Ag<sub>2</sub>HgGeSeS<sub>3</sub> (Cm) / r2SCAN / vibrational Helmholtz energy A<sub>vib</sub> at 50 K: 27 meV atom⁻¹ / vibrational Helmholtz energy A<sub>vib</sub> at 100 K: 20 meV atom⁻¹ / vibrational Helmholtz energy A<sub>vib</sub> at 200 K: -7 meV atom⁻¹ / vibrational Helmholtz energy A<sub>vib</sub> at 298 K: -44 meV atom⁻¹ / vibrational Helmholtz energy A<sub>vib</sub> at 600 K: -202 meV atom⁻¹ / vibrational Helmholtz energy A<sub>vib</sub> at 1000 K: -470 meV atom⁻¹
Ba<sub>5</sub>B<sub>4</sub>O<sub>10</sub>F<sub>2</sub> (C2/c) / r2SCAN / vibrational Helmholtz energy A<sub>vib</sub> at 50 K: 79 meV atom⁻¹ / vibrational Helmholtz energy A<sub>vib</sub> at 100 K: 77 meV atom⁻¹ / vibrational Helmholtz energy A<sub>vib</sub> at 200 K: 63 meV atom⁻¹ / vibrational Helmholtz energy A<sub>vib</sub> at 298 K: 42 meV atom⁻¹ / vibrational Helmholtz energy A<sub>vib</sub> at 600 K: -56 meV atom⁻¹ / vibrational Helmholtz energy A<sub>vib</sub> at 1000 K: -237 meV atom⁻¹
FrNbV<sub>2</sub>O<sub>8</sub> (P-3m1) / r2SCAN+U / vibrational Helmholtz energy A<sub>vib</sub> at 50 K: 67 meV atom⁻¹ / vibrational Helmholtz energy A<sub>vib</sub> at 100 K: 63 meV atom⁻¹ / vibrational Helmholtz energy A<sub>vib</sub> at 200 K: 49 meV atom⁻¹ / vibrational Helmholtz energy A<sub>vib</sub> at 298 K: 27 meV atom⁻¹ / vibrational Helmholtz energy A<sub>vib</sub> at 600 K: -75 meV atom⁻¹ / vibrational Helmholtz energy A<sub>vib</sub> at 1000 K: -265 meV atom⁻¹
Sr3Mn2TiO9 (P-3m1) / r2SCAN+U / vibrational Helmholtz energy A<sub>vib</sub> at 50 K: 62 meV atom⁻¹ / vibrational Helmholtz energy A<sub>vib</sub> at 100 K: 61 meV atom⁻¹ / vibrational Helmholtz energy A<sub>vib</sub> at 200 K: 52 meV atom⁻¹ / vibrational Helmholtz energy A<sub>vib</sub> at 298 K: 36 meV atom⁻¹ / vibrational Helmholtz energy A<sub>vib</sub> at 600 K: -52 meV atom⁻¹ / vibrational Helmholtz energy A<sub>vib</sub> at 1000 K: -224 meV atom⁻¹
MnSnO<sub>4</sub> (Cmmm) / r2SCAN+U / vibrational Helmholtz energy A<sub>vib</sub> at 50 K: 76 meV atom⁻¹ / vibrational Helmholtz energy A<sub>vib</sub> at 100 K: 75 meV atom⁻¹ / vibrational Helmholtz energy A<sub>vib</sub> at 200 K: 68 meV atom⁻¹ / vibrational Helmholtz energy A<sub>vib</sub> at 298 K: 55 meV atom⁻¹ / vibrational Helmholtz energy A<sub>vib</sub> at 600 K: -18 meV atom⁻¹ / vibrational Helmholtz energy A<sub>vib</sub> at 1000 K: -171 meV atom⁻¹
GaSiPS (P3m1) / r2SCAN+rVV10 / vibrational Helmholtz energy A<sub>vib</sub> at 50 K: 50 meV atom⁻¹ / vibrational Helmholtz energy A<sub>vib</sub> at 100 K: 48 meV atom⁻¹ / vibrational Helmholtz energy A<sub>vib</sub> at 200 K: 36 meV atom⁻¹ / vibrational Helmholtz energy A<sub>vib</sub> at 298 K: 15 meV atom⁻¹ / vibrational Helmholtz energy A<sub>vib</sub> at 600 K: -88 meV atom⁻¹ / vibrational Helmholtz energy A<sub>vib</sub> at 1000 K: -283 meV atom⁻¹
TbMoB<sub>4</sub> (Pbam) / r2SCAN / vibrational Helmholtz energy A<sub>vib</sub> at 50 K: 87 meV atom⁻¹ / vibrational Helmholtz energy A<sub>vib</sub> at 100 K: 86 meV atom⁻¹ / vibrational Helmholtz energy A<sub>vib</sub> at 200 K: 81 meV atom⁻¹ / vibrational Helmholtz energy A<sub>vib</sub> at 298 K: 69 meV atom⁻¹ / vibrational Helmholtz energy A<sub>vib</sub> at 600 K: 2 meV atom⁻¹ / vibrational Helmholtz energy A<sub>vib</sub> at 1000 K: -139 meV atom⁻¹
SrZrWO<sub>6</sub> (P-31c) / r2SCAN / vibrational Helmholtz energy A<sub>vib</sub> at 50 K: 65 meV atom⁻¹ / vibrational Helmholtz energy A<sub>vib</sub> at 100 K: 63 meV atom⁻¹ / vibrational Helmholtz energy A<sub>vib</sub> at 200 K: 52 meV atom⁻¹ / vibrational Helmholtz energy A<sub>vib</sub> at 298 K: 33 meV atom⁻¹ / vibrational Helmholtz energy A<sub>vib</sub> at 600 K: -60 meV atom⁻¹ / vibrational Helmholtz energy A<sub>vib</sub> at 1000 K: -239 meV atom⁻¹
tetragonal potassium azide / r2SCAN / vibrational Helmholtz energy A<sub>vib</sub> at 50 K: 91 meV atom⁻¹ / vibrational Helmholtz energy A<sub>vib</sub> at 100 K: 88 meV atom⁻¹ / vibrational Helmholtz energy A<sub>vib</sub> at 200 K: 73 meV atom⁻¹ / vibrational Helmholtz energy A<sub>vib</sub> at 298 K: 50 meV atom⁻¹ / vibrational Helmholtz energy A<sub>vib</sub> at 600 K: -54 meV atom⁻¹ / vibrational Helmholtz energy A<sub>vib</sub> at 1000 K: -243 meV atom⁻¹
HgZnTe2 (Pmn21) / r2SCAN+rVV10 / vibrational Helmholtz energy A<sub>vib</sub> at 50 K: 17 meV atom⁻¹ / vibrational Helmholtz energy A<sub>vib</sub> at 100 K: 8 meV atom⁻¹ / vibrational Helmholtz energy A<sub>vib</sub> at 200 K: -24 meV atom⁻¹ / vibrational Helmholtz energy A<sub>vib</sub> at 298 K: -68 meV atom⁻¹ / vibrational Helmholtz energy A<sub>vib</sub> at 600 K: -248 meV atom⁻¹ / vibrational Helmholtz energy A<sub>vib</sub> at 1000 K: -546 meV atom⁻¹
alpha-quartz-type iron phosphate / r2SCAN+U / vibrational Helmholtz energy A<sub>vib</sub> at 50 K: 90 meV atom⁻¹ / vibrational Helmholtz energy A<sub>vib</sub> at 100 K: 88 meV atom⁻¹ / vibrational Helmholtz energy A<sub>vib</sub> at 200 K: 78 meV atom⁻¹ / vibrational Helmholtz energy A<sub>vib</sub> at 298 K: 62 meV atom⁻¹ / vibrational Helmholtz energy A<sub>vib</sub> at 600 K: -18 meV atom⁻¹ / vibrational Helmholtz energy A<sub>vib</sub> at 1000 K: -176 meV atom⁻¹
Ca(O<sub>2</sub>)<sub>2</sub> (calcium superoxide) (P2/m) / r2SCAN+rVV10 / vibrational Helmholtz energy A<sub>vib</sub> at 50 K: 60 meV atom⁻¹ / vibrational Helmholtz energy A<sub>vib</sub> at 100 K: 57 meV atom⁻¹ / vibrational Helmholtz energy A<sub>vib</sub> at 200 K: 40 meV atom⁻¹ / vibrational Helmholtz energy A<sub>vib</sub> at 298 K: 14 meV atom⁻¹ / vibrational Helmholtz energy A<sub>vib</sub> at 600 K: -102 meV atom⁻¹ / vibrational Helmholtz energy A<sub>vib</sub> at 1000 K: -310 meV atom⁻¹
MgMn<sub>2</sub>F<sub>6</sub> (R-3) / r2SCAN+U / vibrational Helmholtz energy A<sub>vib</sub> at 50 K: 50 meV atom⁻¹ / vibrational Helmholtz energy A<sub>vib</sub> at 100 K: 47 meV atom⁻¹ / vibrational Helmholtz energy A<sub>vib</sub> at 200 K: 35 meV atom⁻¹ / vibrational Helmholtz energy A<sub>vib</sub> at 298 K: 14 meV atom⁻¹ / vibrational Helmholtz energy A<sub>vib</sub> at 600 K: -90 meV atom⁻¹ / vibrational Helmholtz energy A<sub>vib</sub> at 1000 K: -286 meV atom⁻¹
Ag2HgSnS4 (I-42m) / r2SCAN+rVV10 / vibrational Helmholtz energy A<sub>vib</sub> at 50 K: 28 meV atom⁻¹ / vibrational Helmholtz energy A<sub>vib</sub> at 100 K: 20 meV atom⁻¹ / vibrational Helmholtz energy A<sub>vib</sub> at 200 K: -6 meV atom⁻¹ / vibrational Helmholtz energy A<sub>vib</sub> at 298 K: -44 meV atom⁻¹ / vibrational Helmholtz energy A<sub>vib</sub> at 600 K: -201 meV atom⁻¹ / vibrational Helmholtz energy A<sub>vib</sub> at 1000 K: -468 meV atom⁻¹
Cs2TiOF4 (Cmcm) / r2SCAN / vibrational Helmholtz energy A<sub>vib</sub> at 50 K: 42 meV atom⁻¹ / vibrational Helmholtz energy A<sub>vib</sub> at 100 K: 36 meV atom⁻¹ / vibrational Helmholtz energy A<sub>vib</sub> at 200 K: 14 meV atom⁻¹ / vibrational Helmholtz energy A<sub>vib</sub> at 298 K: -18 meV atom⁻¹ / vibrational Helmholtz energy A<sub>vib</sub> at 600 K: -156 meV atom⁻¹ / vibrational Helmholtz energy A<sub>vib</sub> at 1000 K: -396 meV atom⁻¹
Sr<sub>6</sub>Se<sub>5</sub>S (C2/m) / r2SCAN+rVV10 / vibrational Helmholtz energy A<sub>vib</sub> at 50 K: 23 meV atom⁻¹ / vibrational Helmholtz energy A<sub>vib</sub> at 100 K: 18 meV atom⁻¹ / vibrational Helmholtz energy A<sub>vib</sub> at 200 K: -6 meV atom⁻¹ / vibrational Helmholtz energy A<sub>vib</sub> at 298 K: -41 meV atom⁻¹ / vibrational Helmholtz energy A<sub>vib</sub> at 600 K: -193 meV atom⁻¹ / vibrational Helmholtz energy A<sub>vib</sub> at 1000 K: -454 meV atom⁻¹
CaSO3 (P21/c) / r2SCAN / vibrational Helmholtz energy A<sub>vib</sub> at 50 K: 77 meV atom⁻¹ / vibrational Helmholtz energy A<sub>vib</sub> at 100 K: 76 meV atom⁻¹ / vibrational Helmholtz energy A<sub>vib</sub> at 200 K: 67 meV atom⁻¹ / vibrational Helmholtz energy A<sub>vib</sub> at 298 K: 51 meV atom⁻¹ / vibrational Helmholtz energy A<sub>vib</sub> at 600 K: -32 meV atom⁻¹ / vibrational Helmholtz energy A<sub>vib</sub> at 1000 K: -196 meV atom⁻¹
PrCrTeO6 (No. 163) / r2SCAN+U / vibrational Helmholtz energy A<sub>vib</sub> at 50 K: 72 meV atom⁻¹ / vibrational Helmholtz energy A<sub>vib</sub> at 100 K: 70 meV atom⁻¹ / vibrational Helmholtz energy A<sub>vib</sub> at 200 K: 62 meV atom⁻¹ / vibrational Helmholtz energy A<sub>vib</sub> at 298 K: 47 meV atom⁻¹ / vibrational Helmholtz energy A<sub>vib</sub> at 600 K: -35 meV atom⁻¹ / vibrational Helmholtz energy A<sub>vib</sub> at 1000 K: -197 meV atom⁻¹
Ag<sub>5</sub>Cr<sub>2</sub>F<sub>12</sub> (C2/m) / r2SCAN+U / vibrational Helmholtz energy A<sub>vib</sub> at 50 K: 42 meV atom⁻¹ / vibrational Helmholtz energy A<sub>vib</sub> at 100 K: 38 meV atom⁻¹ / vibrational Helmholtz energy A<sub>vib</sub> at 200 K: 21 meV atom⁻¹ / vibrational Helmholtz energy A<sub>vib</sub> at 298 K: -7 meV atom⁻¹ / vibrational Helmholtz energy A<sub>vib</sub> at 600 K: -131 meV atom⁻¹ / vibrational Helmholtz energy A<sub>vib</sub> at 1000 K: -353 meV atom⁻¹
TlFe2S3 (P21/m) / r2SCAN / vibrational Helmholtz energy A<sub>vib</sub> at 50 K: 34 meV atom⁻¹ / vibrational Helmholtz energy A<sub>vib</sub> at 100 K: 27 meV atom⁻¹ / vibrational Helmholtz energy A<sub>vib</sub> at 200 K: 4 meV atom⁻¹ / vibrational Helmholtz energy A<sub>vib</sub> at 298 K: -29 meV atom⁻¹ / vibrational Helmholtz energy A<sub>vib</sub> at 600 K: -174 meV atom⁻¹ / vibrational Helmholtz energy A<sub>vib</sub> at 1000 K: -423 meV atom⁻¹
BaAgAuSnSe<sub>4</sub> (C2) / r2SCAN+rVV10 / vibrational Helmholtz energy A<sub>vib</sub> at 50 K: 19 meV atom⁻¹ / vibrational Helmholtz energy A<sub>vib</sub> at 100 K: 11 meV atom⁻¹ / vibrational Helmholtz energy A<sub>vib</sub> at 200 K: -20 meV atom⁻¹ / vibrational Helmholtz energy A<sub>vib</sub> at 298 K: -62 meV atom⁻¹ / vibrational Helmholtz energy A<sub>vib</sub> at 600 K: -235 meV atom⁻¹ / vibrational Helmholtz energy A<sub>vib</sub> at 1000 K: -525 meV atom⁻¹
CsCl-type iron rhodium / r2SCAN / vibrational Helmholtz energy A<sub>vib</sub> at 50 K: 33 meV atom⁻¹ / vibrational Helmholtz energy A<sub>vib</sub> at 100 K: 31 meV atom⁻¹ / vibrational Helmholtz energy A<sub>vib</sub> at 200 K: 15 meV atom⁻¹ / vibrational Helmholtz energy A<sub>vib</sub> at 298 K: -12 meV atom⁻¹ / vibrational Helmholtz energy A<sub>vib</sub> at 600 K: -137 meV atom⁻¹ / vibrational Helmholtz energy A<sub>vib</sub> at 1000 K: -361 meV atom⁻¹
CrSbSe (P2<sub>1</sub>3) / r2SCAN / vibrational Helmholtz energy A<sub>vib</sub> at 50 K: 30 meV atom⁻¹ / vibrational Helmholtz energy A<sub>vib</sub> at 100 K: 26 meV atom⁻¹ / vibrational Helmholtz energy A<sub>vib</sub> at 200 K: 7 meV atom⁻¹ / vibrational Helmholtz energy A<sub>vib</sub> at 298 K: -23 meV atom⁻¹ / vibrational Helmholtz energy A<sub>vib</sub> at 600 K: -158 meV atom⁻¹ / vibrational Helmholtz energy A<sub>vib</sub> at 1000 K: -396 meV atom⁻¹
LaInPO (R-3m) / r2SCAN / vibrational Helmholtz energy A<sub>vib</sub> at 50 K: 39 meV atom⁻¹ / vibrational Helmholtz energy A<sub>vib</sub> at 100 K: 36 meV atom⁻¹ / vibrational Helmholtz energy A<sub>vib</sub> at 200 K: 19 meV atom⁻¹ / vibrational Helmholtz energy A<sub>vib</sub> at 298 K: -7 meV atom⁻¹ / vibrational Helmholtz energy A<sub>vib</sub> at 600 K: -129 meV atom⁻¹ / vibrational Helmholtz energy A<sub>vib</sub> at 1000 K: -350 meV atom⁻¹
Mn<sub>5</sub>CrO<sub>8</sub> (C2/m) / r2SCAN+U / vibrational Helmholtz energy A<sub>vib</sub> at 50 K: 67 meV atom⁻¹ / vibrational Helmholtz energy A<sub>vib</sub> at 100 K: 66 meV atom⁻¹ / vibrational Helmholtz energy A<sub>vib</sub> at 200 K: 59 meV atom⁻¹ / vibrational Helmholtz energy A<sub>vib</sub> at 298 K: 44 meV atom⁻¹ / vibrational Helmholtz energy A<sub>vib</sub> at 600 K: -37 meV atom⁻¹ / vibrational Helmholtz energy A<sub>vib</sub> at 1000 K: -199 meV atom⁻¹
Cs<sub>2</sub>RbMn<sub>2</sub>F<sub>7</sub> (I4/mmm) / r2SCAN+U / vibrational Helmholtz energy A<sub>vib</sub> at 50 K: 33 meV atom⁻¹ / vibrational Helmholtz energy A<sub>vib</sub> at 100 K: 29 meV atom⁻¹ / vibrational Helmholtz energy A<sub>vib</sub> at 200 K: 10 meV atom⁻¹ / vibrational Helmholtz energy A<sub>vib</sub> at 298 K: -20 meV atom⁻¹ / vibrational Helmholtz energy A<sub>vib</sub> at 600 K: -154 meV atom⁻¹ / vibrational Helmholtz energy A<sub>vib</sub> at 1000 K: -390 meV atom⁻¹
C<sub>7</sub>H<sub>6</sub>CuN<sub>4</sub> (Cmcm) / r2SCAN+rVV10 / vibrational Helmholtz energy A<sub>vib</sub> at 50 K: 197 meV atom⁻¹ / vibrational Helmholtz energy A<sub>vib</sub> at 100 K: 196 meV atom⁻¹ / vibrational Helmholtz energy A<sub>vib</sub> at 200 K: 192 meV atom⁻¹ / vibrational Helmholtz energy A<sub>vib</sub> at 298 K: 184 meV atom⁻¹ / vibrational Helmholtz energy A<sub>vib</sub> at 600 K: 140 meV atom⁻¹ / vibrational Helmholtz energy A<sub>vib</sub> at 1000 K: 44 meV atom⁻¹
MgMnIn<sub>4</sub>Se<sub>8</sub> (R3m) / r2SCAN+rVV10 / vibrational Helmholtz energy A<sub>vib</sub> at 50 K: 25 meV atom⁻¹ / vibrational Helmholtz energy A<sub>vib</sub> at 100 K: 19 meV atom⁻¹ / vibrational Helmholtz energy A<sub>vib</sub> at 200 K: -4 meV atom⁻¹ / vibrational Helmholtz energy A<sub>vib</sub> at 298 K: -39 meV atom⁻¹ / vibrational Helmholtz energy A<sub>vib</sub> at 600 K: -190 meV atom⁻¹ / vibrational Helmholtz energy A<sub>vib</sub> at 1000 K: -450 meV atom⁻¹
Mg4MnTe4Se (I-4) / r2SCAN+rVV10 / vibrational Helmholtz energy A<sub>vib</sub> at 50 K: 28 meV atom⁻¹ / vibrational Helmholtz energy A<sub>vib</sub> at 100 K: 23 meV atom⁻¹ / vibrational Helmholtz energy A<sub>vib</sub> at 200 K: 0.0 meV atom⁻¹ / vibrational Helmholtz energy A<sub>vib</sub> at 298 K: -34 meV atom⁻¹ / vibrational Helmholtz energy A<sub>vib</sub> at 600 K: -181 meV atom⁻¹ / vibrational Helmholtz energy A<sub>vib</sub> at 1000 K: -435 meV atom⁻¹
Cu<sub>2</sub>ZnMnS<sub>4</sub> (I-42m) / r2SCAN / vibrational Helmholtz energy A<sub>vib</sub> at 50 K: 37 meV atom⁻¹ / vibrational Helmholtz energy A<sub>vib</sub> at 100 K: 34 meV atom⁻¹ / vibrational Helmholtz energy A<sub>vib</sub> at 200 K: 16 meV atom⁻¹ / vibrational Helmholtz energy A<sub>vib</sub> at 298 K: -11 meV atom⁻¹ / vibrational Helmholtz energy A<sub>vib</sub> at 600 K: -136 meV atom⁻¹ / vibrational Helmholtz energy A<sub>vib</sub> at 1000 K: -361 meV atom⁻¹
Ni(NO3)2·2H2O (P21/c) / r2SCAN+U+rVV10 / vibrational Helmholtz energy A<sub>vib</sub> at 50 K: 158 meV atom⁻¹ / vibrational Helmholtz energy A<sub>vib</sub> at 100 K: 157 meV atom⁻¹ / vibrational Helmholtz energy A<sub>vib</sub> at 200 K: 149 meV atom⁻¹ / vibrational Helmholtz energy A<sub>vib</sub> at 298 K: 137 meV atom⁻¹ / vibrational Helmholtz energy A<sub>vib</sub> at 600 K: 72 meV atom⁻¹ / vibrational Helmholtz energy A<sub>vib</sub> at 1000 K: -59 meV atom⁻¹
PtIn6Ge2O9 (Fm-3m) / r2SCAN / vibrational Helmholtz energy A<sub>vib</sub> at 50 K: 55 meV atom⁻¹ / vibrational Helmholtz energy A<sub>vib</sub> at 100 K: 53 meV atom⁻¹ / vibrational Helmholtz energy A<sub>vib</sub> at 200 K: 40 meV atom⁻¹ / vibrational Helmholtz energy A<sub>vib</sub> at 298 K: 18 meV atom⁻¹ / vibrational Helmholtz energy A<sub>vib</sub> at 600 K: -85 meV atom⁻¹ / vibrational Helmholtz energy A<sub>vib</sub> at 1000 K: -280 meV atom⁻¹